Formula	Symmetry	Functional	Mean bond length between the Sb site and its 2 nearest neighbours [Å]
ScSbS2	C2/c	r2SCAN meta-GGA	2.704
CsK3Au2Sb2	Pm	r2SCAN meta-GGA	2.659